Q: What does HSE06-D3(BJ)//r2SCAN+rVV10 give for the etch step CF4(g) → CF2 (on 1 O) + 2 F (each on 1 Ti) (CF4 breaking its C-F bond) on bare TiO2-terminated tetragonal SrTiO3(001) (in-plane supercell area: 1.21 nm2) (remark: not checked against measurements)?
A: The pre-reaction adsorption energy, negative for a bound state is -0.26 eV and the reaction energy from the separated reactants to the product is -2.02 eV.

Q: What does transition-state theory on rev-vdW-DF2//r2SCAN+rVV10 give for the reaction O-H* + HfCp2Me2 → O-Hf(C5H5)2Me* + CH4 (HfCp2Me2 = bis(cyclopentadienyl)dimethylhafnium) at a full inhibitor layer of butylphosphonic acid (bound by BuPO3H2 + OH* → PC4H10O3* + H2O; 3.4 per nm²) on OH-terminated amorphous SiO2 (4.1 OH nm⁻²) (surface cell area 1.45 nm², p = 10 Pa) (remark: not checked against measurements; from a constrained structure, not a true saddle; one patch of a glass that a learned potential made; the final products' energy is unknown; the slab has a lower form; with estimated vibrations)?
A: The log₁₀ of the net reaction rate per surface site (s⁻¹) at 150 °C, side reactions ignored is -36.9, the log₁₀ of the net reaction rate per surface site (s⁻¹) at 250 °C, side reactions ignored is -30.2 and the log₁₀ of the net reaction rate per surface site (s⁻¹) at 350 °C, side reactions ignored is -25.6.

Q: What does harmonic transition-state theory on rev-vdW-DF2 give for the reaction CH2C(O)CHC(CH)O* → CH2C(O)CHC(C)O* + H* on Mo(321) (remark: this method missed its lab check on barriers)?
A: The log₁₀ of the forward rate constant k_f (s⁻¹) at 200 °C is 10.9, the log₁₀ of the forward rate constant k_f (s⁻¹) at 300 °C is 11.3, the log₁₀ of the forward rate constant k_f (s⁻¹) at 400 °C is 11.6 and the log10 of the site-normalized backward rate constant in s⁻¹ at unit coverages, 300 °C is 5.2.

Q: What does DD-PBE0 on HSE06 geometries give for F on As's site in zinc-blende GaAs (space group F-43m) (charge +1, spin 1/2, about Cs symmetry, nucleus: F with 2 Ga at 2.04 to 2.05 Å, part of the defect, 3.13 Å from the atom with the most spin) (remark: this charge is never the stable one)?
A: The isotropic ¹⁹F hyperfine coupling constant is 502 MHz, the anisotropic hf coupling A_aniso of ¹⁹F (A∥ = A_iso + 2A_aniso) is 24.0 MHz and the net spin within the atom's Voronoi cell is 0.076 electrons.

Q: What does rev-vdW-DF2 give for a missing Se atom in free-standing puckered monolayer SnSe (remark: an unsure charge correction; its spin or shape changed in this method; such values missed their lab check)?
A: The (2+/+) level relative to the valence band maximum is 0.07 eV, the (2+/+) level's depth below the conduction band minimum is 0.95 eV and the ε(+2/+1) − E_vac is -4.47 eV.

Task: estimate the r2SCAN+rVV10 result for dicobalt hexacarbonyl tert-butylacetylene adsorbed on bare Ru(0001) (coverage 0.63 per nm², intact) (remark: partly dissociated, with a bond stretched by over 18%).
Answer: energy cost of deforming the surface to its adsorbed geometry 0.98 eV, ΔE_def of the adsorbate 7.86 eV, interaction energy (E_int) of the distorted fragments, adsorbate and surface -16.12 eV and dispersion component of the adsorption energy from the nonlocal correlation functional -1.66 eV

Task: estimate the optB86b-vdW on r2SCAN geometries result for vacancy-assisted silver migration in Ta2N (space group P-31m, #162) (replacing tantalum, with a tantalum-site vacancy as its partner) (remark: not checked against measurements; activation energies built on it missed their lab check).
Answer: activation energy for migration within the (001) plane 3.96 eV, upper-bound activation energy for migration in three dimensions 4.01 eV and energy of the highest solute–vacancy exchange transition state above the lowest-energy solute–vacancy pair 0.86 eV

Q: What does PBE0-D3(BJ)/SMD//B3LYP-D4 give for In–P bond cleavage in In(OH)2(H2O)-PH2 (a cluster model of InP) by HF in aqueous solution (no further explicit waters, etchant at 1 mol/L, a path on which the metal first binds the new group) (remark: this method missed its lab check; includes the metal's uptake of water; the metal may hold too few waters)?
A: The relative Gibbs energy of the post-reaction complex (25 °C, separated reactants as zero) is 10.5 kJ mol⁻¹.

Q: What does LAK ΔSCF on r2SCAN geometries give for an In atom (neighbours O at 2.04, 2.13, 2.19 and 2.38 Å; H at 1.73 Å; nearest metal Zn at 3.15 Å; 1.73 Å from the defect) at interstitial H (charge -1; as H on metal; nearest metals In at 1.7 Å, In at 2.2 Å, Zn at 2.3 Å, Zn at 3.4 Å and In at 3.5 Å) in amorphous In-Ga-Zn oxide (In:Ga:Zn = 10:1:1) (remark: not checked against measurements; a learned potential made the glass; usually not the lowest form at this charge; includes a lasting rearrangement of the glass; without the cell's charged background, about 0.2 eV higher per unit of positive charge)?
A: The In 3d core-level binding energy shift relative to the In average in the defect-free film is 0.20 eV.

Q: What does ωB97M-V//ωB97X-D3(BJ) give for the gas-phase dissociation GeCl3(OtBu) → GeCl3 + OtBu (remark: not checked against measurements)?
A: The dissociation energy at 0 K is 3.68 eV.

Q: What does r2SCAN+rVV10 give for the reaction N-H* + SiMe(NMe2)3 → N-SiMe(NMe2)2* + HNMe2 (SiMe(NMe2)3 = tris(dimethylamino)(methyl)silane) on amorphous Si3N4 film surface with NH2 and NH site densities of 4.3 and 4.3 nm⁻², respectively (1.16 nm² periodic slab model) (remark: this method missed its lab check on barriers; its edge-sharing tetrahedra may be unusually reactive; one patch of a glass that a learned potential made; the slab has a lower form)?
A: The activation barrier from the adsorbed state is 1.56 eV and the ΔE_TS (vs. separated reactants) is 0.75 eV.

Task: estimate the harmonic transition-state theory on r2SCAN+rVV10//rev-vdW-DF2 result for the surface step AlH3Br* + TiBr3* → TiHBr3* + AlH2Br* on the aluminum-terminated (110) face of Al3Ti (remark: the same calculation in rev-vdW-DF2 missed its lab check on barriers; no saddle was found on the path).
Answer: log10 of the site-normalized backward rate constant in s⁻¹ at unit coverages, 300 °C 7.5

Q: What does RPBE ΔSCF on r2SCAN+rVV10 geometries give for an O atom (bonded to 2 Al and 2 Ru of the surface) of reacted NO (split into N (on Al and Ru) and O (on Al and Ru)) on bare RuAl(110) surface (areal coverage of 1.00 per square nanometer) (remark: not checked against measurements; other products may be lower)?
A: The O 1s chemical shift from oxygen bonded to 2 H in the free H2O molecule, vacuum-referenced by adding the adsorbate-free surface's work function is -5.71 eV.

Task: estimate the scalar-relativistic LDA result for a neutral Zr atom interacting with a neutral Au atom in vacuum (energies in the center-of-mass system, collision at zero impact parameter, lowest state found) (remark: not checked against measurements).
Answer: distance of closest approach at 1 eV 1.871 Å, distance of closest approach at 3 eV 1.802 Å, distance of closest approach at 10 eV 1.649 Å, distance of closest approach at 30 eV 1.447 Å, distance of closest approach at 100 eV 1.193 Å and distance of closest approach at 300 eV 0.962 Å

Q: What does r2SCAN give for an O atom (bonded to 1 In, 1 Ga and 1 Zn; 3.20 Å from the defect) at interstitial H (charge -1; as a hydroxyl; nearest metals In at 2.3 Å, Ga at 2.5 Å, In at 2.5 Å, Ga at 2.8 Å and Zn at 3.0 Å) in a-InGaZnO4 obtained at a quenching rate of 3 K ps⁻¹ (remark: such values missed their lab check; a learned potential made the glass; metals trap two of the electrons, and in HSE06 such forms are almost never as stable as charge +1)?
A: The ¹⁷O C_Q is 5.61 MHz and the η (EFG) is 0.56.

Q: What does PBE0-D3(BJ)//ωB97X-D3(BJ) give for the gas-phase dissociative ionization e⁻ + Al(acac)2 → Al(acac)⁺ + acac + 2 e⁻ (acac: acetylacetonato) (remark: not checked against measurements)?
A: The thermochemical threshold at 0 K is 11.45 eV.

Q: What does r2SCAN ΔSCF on r2SCAN+rVV10 geometries give for a Cl atom (in Cl3Hf; bonded to Hf; one of 3 alike) of reacted HfCl4 (split into Cl3FHf (with F from the slab, on F) and Cl (on Si)) on F–Si(111) (one Si–F bond per top-layer atom) (areal coverage of 0.87 per square nanometer) (remark: its lab check passed, but had no case like this; an idealized termination; other products may be lower)?
A: The Cl 2p3/2 core-electron binding energy (CEBE) from the adsorbate-free substrate's vacuum level on a scale anchored to one measured line is 205.14 eV.

Task: estimate the optB88-vdW//r2SCAN+rVV10 result for (cyclopentadienyl)tris(dimethylamido)hafnium adsorbed on a full inhibitor layer of ethanol (bound by EtOH → C2H5O* + ½ H2; 6.7 per nm²) on clean W(110) (1.48 nm² periodic slab model) (remark: not checked against measurements).
Answer: molecular adsorption energy, E(surface + molecule) − E(surface) − E(molecule) -0.97 eV

Q: What does RPBE ΔSCF on r2SCAN+rVV10 geometries give for an Al atom (bonded to C and Cl, and to 3 Rh of the surface) of intact adsorbed AlMe2Cl on clean Rh(111) (areal coverage of 1.01 per square nanometer) (remark: its lab check passed, but had no case like this; partly dissociated, with a bond stretched by over 18%; its calibration, in a metal, may not carry over; at best metastable, as a reacted form is lower)?
A: The aluminum 2p3/2 electron binding energy below the Fermi level after calibration against a single experimental peak is 72.84 eV.

Q: What does LDA give for monoclinic P21/c HfO2 with 12.5% cation-site Yb doping and 3.12% of O sites vacant for charge compensation (zero external stress, random alloy modelled by one Hf28Yb4O62 SQS)?
A: The direction-averaged clamped-strain static permittivity is 16.6, the minimum principal static dielectric constant (clamped, constant strain) is 14.1, the intermediate principal static κ at fixed strain is 17.0 and the maximum principal static dielectric constant, strain-clamped is 18.6.

Q: What does r2SCAN+rVV10 give for the etch step (*Ge)(*GeH)(*Si)Si(OH) + HF(g) → (*Ge)(*GeH)(*Si)SiF + H2O(g) (HF replacing OH) on (OH + H)/Si0.5Ge0.5(100) (one Si–OH and one Ge–H per dimer, alternate sides of the row) (scission of the 1.66 Å bond at the Si center initially coordinated by one O (1.66 Å), one Si (2.36 Å) and two Ge (2.40, 2.47 Å), 1.22 nm² cell) (remark: its k-points omit Γ, so the gap may be too wide; one random arrangement of the alloy)?
A: The HOMO level of the slab before the etch step (E_vac = 0) is -4.73 eV, the pre-reaction lowest unoccupied energy level of the slab with respect to vacuum is -3.24 eV and the highest occupied eigenvalue of the reacted slab, referenced to the vacuum level, with no gas-phase products present is -4.91 eV.

Task: estimate the HSE06 result for the Ir_Ga defect in wurtzite GaN (space group P63mc, #186) (total spin moment of 0 μB in the +2 charge state and 1 μB in the +1 charge state) (remark: such barriers missed their lab check, and real ones can be far lower).
Answer: electron capture barrier from Marcus theory (initial charge state +2) 0.58 eV, classical thermal barrier for hole capture from the 1D configuration-coordinate model, starting charge state +1 0.25 eV and E_b (Marcus), hole capture, q = +1 0.21 eV

Task: estimate the optB86b-vdW on r2SCAN geometries result for the neutral V_N defect in NbN (space group P-6m2, #187) (remark: not checked against measurements).
Answer: formation energy referenced to N2 4.63 eV

Q: What does PBEsol give for (Sc, F) co-doped anatase TiO2 (1 Sc_Ti + 1 F_O in 16 f.u.) (lowest-energy configuration found, zero stress) (remark: the same calculation in r2SCAN+rVV10 missed its lab check; these methods wrongly put other TiO2 phases below rutile)?
A: The relative energy (rutile = 0) is -49.1 meV per formula unit.

Task: estimate the LAK on r2SCAN geometries result for an O atom (bonded to 2 In and 1 Ga; 3.35 Å from the defect) at interstitial H (charge -1; as a hydroxyl; nearest metals Zn at 2.4 Å, Ga at 2.5 Å, In at 2.6 Å, In at 2.7 Å and In at 2.8 Å) in non-crystalline In–Ga–Zn oxide with [In]:[Ga]:[Zn] = 5:1:3 (remark: such values missed their lab check; a learned potential made the glass; metals trap two of the electrons, and in HSE06 such forms are almost never as stable as charge +1).
Answer: ¹⁷O C_Q 4.47 MHz

Task: estimate the HSE06 (partly with r2SCAN force constants) + T-matrix and Boltzmann transport result for P on O's site in bixbyite In2O3 (space group Ia-3) (charge +5, P relaxed off the site, like an interstitial beside a vacancy, no free-carrier scattering, 1e20 defects/cm³) (remark: the same calculation in r2SCAN missed its lab check on dopants that give free carriers; the defect's scattering is probably a little low; may not be converged in the phonon mesh; rough, as an atom is too loosely held to be harmonic).
Answer: lattice thermal conductivity κ_L at 200 K 7.30 W m⁻¹ K⁻¹, lattice thermal conductivity κ_L at 400 K 4.85 W m⁻¹ K⁻¹ and lattice thermal conductivity κ_L at 600 K 3.86 W m⁻¹ K⁻¹

Q: What does PBE0-D3(BJ)/SMD//B3LYP-D4 with 12 explicit outer waters give for [Fe(H2O)6]³⁺ + C6H5O⁻ ⇌ [Fe(C6H5O)(H2O)5]²⁺ + H2O in water (ligand, in any protonation state: phenolate) (remark: the same calculation in ωB97M-V/SMD missed its lab check; the method's mean absolute error on like measurements is 2.2 log units; a ligand is largely a radical, so the oxidation state is only formal)?
A: The log10 of the stability constant at 25 °C is 6.1.

Task: estimate the r2SCAN on r2SCAN+rVV10 geometries result for the reaction Si-CH3 + CH3OH → Si-OCH3 + CH4 of one molecule with one Si-CH3 bond in amorphous SiCN:H with a hydrogen content of 39 at.% (simulation cell Si36N22C28H54) (single typical site: bond length 1.87 Å, Si under attack with 1 N and 3 C neighbors, departing C with 3 H and 1 Si neighbors and angles to the bond of 111°, 111° and 112°) (remark: not checked against measurements; the glass is a bond-switching model).
Answer: ΔE(free molecule + empty glass → pre-reaction complex) -0.26 eV

Task: estimate the r2SCAN on HSE06 geometries result for Ru on Hf's site in monoclinic HfO2 (space group P21/c) (charge +2, spin 1, about C1 symmetry).
Answer: total net spin on hafnium atoms 0.01 electrons, total net spin on oxygen atoms 0.69 electrons and total net spin on ruthenium atoms 1.30 electrons

Q: What does r2SCAN give for a free-standing 1.21 nm thick (110) film of AlNi (space group Pm-3m, #221) (6 layers of atoms, upper face decorated with ordered hydrogen adatoms (8.6 nm⁻²), J ∥ [1-10], T = 300 K) (remark: not checked against measurements)?
A: The Sharvin conductance per unit width with E_F shifted by -0.2 eV is 10.0 G₀/nm, the Sharvin conductance per unit width with E_F shifted by -0.1 eV is 10.4 G₀/nm, the Sharvin conductance per unit width with E_F shifted by +0.1 eV is 11.5 G₀/nm and the Sharvin conductance per unit width with E_F shifted by +0.2 eV is 11.6 G₀/nm.

Q: What does LAK + Landauer transport give for C at the Σ3 (112)[1-10] symmetric tilt grain boundary in fcc Cu (interstitial, 6.39 solute atoms per nm²) (remark: the same calculation in r2SCAN missed its lab check on pure metals' clean boundaries; the solute changed the boundary's structure; may not be converged)?
A: The excess specific resistance relative to the clean boundary is 0.501 fΩ m², the RA product is 0.610 fΩ m², the average probability of electron reflection is 40.7 % and the Landauer G/A is 0.6666 ×10¹⁵ S/m².

Q: What does rev-vdW-DF2 give for CH3NH/MoSi2(10-11) (hexagonal phase, Si termination)?
A: The q_ads (Bader) is -0.68 e, the ΔWF on adsorption, 1.07 nm² per adsorbate is -0.57 eV and the upper end of the adsorbate's harmonic vibrational spectrum is 3248 cm⁻¹.